Simulation summary

Q: What does RPBE//rev-vdW-DF2 give for the elementary step CHC* + O* → C2* + OH* on Rh(111)?
A: The activation energy Ea (reference: reactants adsorbed separately) is 1.72 eV.

Task: estimate the rev-vdW-DF2 result for the reaction BH₃* + Cl* → BH₂* + HCl* on Mo(110) precovered with 5.3 Cl per nm² (1.12 nm² cell) (remark: this method missed its lab check on clean surfaces' barriers; the layer rearranges into a higher form than its reference, and a lower one may exist).
Answer: activation energy Ea (reference: reactants adsorbed separately) 2.04 eV

Q: What does RPBE//rev-vdW-DF2 give for the reaction Ir(C2H4)2(Cp)* + O* → Ir(C2H4)2* + cyclo[CH(O)CHCHCHCH]* on Ir(211) (remark: only an estimate, as no saddle converged)?
A: The activation energy Ea (reference: reactants adsorbed separately) is 0.63 eV.

Task: estimate the optB88-vdW//rev-vdW-DF2 result for the reaction Ru(EtCp)* + O* → Ru(cyclo[C(CH2CH2)CHCHCHCH])* + OH* on Ru(10-11) (remark: the same calculation in rev-vdW-DF2 missed its lab check).
Answer: activation energy Ea (reference: reactants adsorbed separately) 1.62 eV